We ran WC on SrSc4Ni5 (P4/mmm) and found that its theoretical bandgap is 0.00 eV.
We ran HSE06 on a (11-20)-oriented surface of corundum-type diindium trioxide (R-3c, no. 167) (11.0 Å film) and found that its theoretical direct gap E_g,dir is 2.012 eV. Experiment gives bulk In2O3 (cubic, Ia-3) a band gap of 2.8 eV (direct).
When a (010)-oriented surface of TaV5C6 (C2/m, no. 12) (13.3 Å film) is calculated with r2SCAN, the workfunction is 4.31 eV.
We ran r2SCAN+rVV10 on a 2D form of FePbO3 (R-3, no. 148) (1 layer) and found that its average DOS within approximately ±0.2 eV of the Fermi level is 0.217 states/eV per atom, its spin polarization near the Fermi level is 99.94 % and its largest single-site spin moment (m_max) is 3.484 μ_B.
When Ti3MoGa2 (P4/mmm, no. 123) is calculated with r2SCAN, the average DOS within approximately ±0.2 eV of the Fermi level is 0.533 states/eV per atom.
We ran PET-OMat-S (machine-learned potential) on a neutral Y vacancy in YRh4Ga2Al (R-3m) (32-atom cell, from the pure elements) and found that its formation energy is 2.78 eV.
When neutral antisite Zn on the Hg sublattice (site 3 of 3) in CdHg6ZnS8 (P-42m, no. 111) (32-atom cell) is calculated with HISS, the theoretical largest E_g near the Fermi energy is 1.386 eV and the theoretical electronic gap between occupied and empty levels is 1.386 eV.
When a Fe substitutional on Co in Heusler NbCo2Al (Fm-3m, no. 225) (1 in 16) is calculated with BEEF-vdW, the substitutional energy is 0.22 eV.
When a (10-10)-oriented surface of strontium monotelluride (P6_3/mmc, no. 194) (8.0 Å film) is calculated with LDA, the ionization energy is 5.35 eV.
We ran HSE12s on a film with its surfaces parallel to the (10-10) planes of dihafnium silicide (about 12 Å thick, with Ta for the outermost Hf) and found that its theoretical bandgap is 0.00 eV.
We ran mBEEF on a neutral native Pd interstitial in Pd2SnSe3 (P-3, no. 147) (36-atom cell) and found that its average DOS within approximately ±0.4 eV of the Fermi level is 0.480 states/eV per atom.
When Nb2Co2GaAs (I-42d, no. 122) is calculated with MACE-MPA-0 (machine-learned potential), the ΔE_f is -0.35 eV/atom.
When a Co substitutional on Ga (6-fold site) in a sheet of digallium trisulfide (1 in 16) is calculated with PBEsol (remark: doubtful), the ionization energy is 6.42 eV.
When the (11-20) surface of NbAuAl (P63/mmc) (8.8 Å film) is calculated with r2SCAN, the surface energy σ is 1.71 J/m².
When a (100)-oriented surface of Cs2RhF4Cl2 (I4/mmm, no. 139) (3.5 Å film) is calculated with r2SCAN, the ionization energy is 6.37 eV.
We ran rSCAN on a C substitutional on N (site 1 of 4) in GaAl4BN6 (P3, no. 143) (1 in 18) (remark: doubtful: it includes the strain energy of another functional's geometry) and found that its substitutional energy is 5.05 eV.
When a (110)-oriented surface of RbKCdO2 (I4mm, no. 107) (8.5 Å film) is calculated with WC, the CBM depth below vacuum is 1.88 eV.
We ran PBEsol on a (010)-oriented surface of Mn3Fe2Co (Cmm2, no. 35) (3.9 Å film) (remark: doubtful) and found that its workfunction is 4.99 eV.
When a Mn substitutional on Sc in YSc2Pt9 (P4/mmm, no. 123) (1 in 4) is calculated with BEEF-vdW (remark: doubtful: it includes the strain energy of another functional's geometry), the substitutional energy is 2.85 eV.
When a neutral vacant O site (site 4 of 5) in Pb2Ti4O9F2 (C2/m, no. 12) (34-atom cell, from the pure elements) is calculated with HSE06 (remark: doubtful: it includes the strain energy of another functional's geometry), the formation energy is 5.56 eV.
When a neutral vacant Mg site (next to 4 Au, 6 Mg and 4 Zn) in Mg3Au2Zn (P4/mmm, no. 123) (24-atom cell) is calculated with r2SCAN, the average DOS within approximately ±0.4 eV of the Fermi level is 0.265 states/eV per atom.
When a (110)-oriented surface of Fe3RhCo2 (P4/mmm, no. 123) (4.0 Å film) is calculated with HSE06, the workfunction is 4.35 eV.
We ran r2SCAN on a (0001)-oriented surface of Ce3Rh2 (R-3, no. 148) (10.6 Å film) and found that its workfunction is 3.29 eV.
When a (311)-oriented surface of antifluorite dimagnesium silicide (17.2 Å film) is calculated with HSE12s (remark: doubtful: it includes the strain energy of another functional's geometry), the surface energy σ is 1.26 J/m².